Crystal; Space group; Case; Method; Result
radium cadmium oxide Ra2CdO3; Cmc21, no. 36; (100) surface; band alignment in G0W0 (on r2SCAN's bands); "ionisation energy by G0W0 3.74 eV; electron affinity by G0W0 1.18 eV"
lead titanium oxide PbTiO4; Pca21, no. 29; (100) surface; band alignment in G0W0 (on r2SCAN's bands); "ionisation energy by G0W0 8.33 eV; electron affinity by G0W0 at the most stable face 5.96 eV"